Calculated properties

monoclinic Co₂LaO₅Ra [C2/m]; HSE06 hybrid DFT; maximum absolute local magnetic moment on Co (atomic-sphere integration) 2.87 μB; maximum absolute local magnetic moment on O (atomic-sphere integration) 0.19 μB
CsVP2O7 [P21/c]; HSE06 hybrid DFT; maximum absolute local magnetic moment on V (atomic-sphere integration) 1.55 μB
monoclinic Mo₂NaO₁₃P₃ [P2₁/c]; HSE06 hybrid DFT; maximum absolute local magnetic moment on Mo (atomic-sphere integration) 0.42 μB
monoclinic Al₂Cl₈Co [C2/c]; HSE06 hybrid DFT; maximum absolute local magnetic moment on Co (atomic-sphere integration) 2.69 μB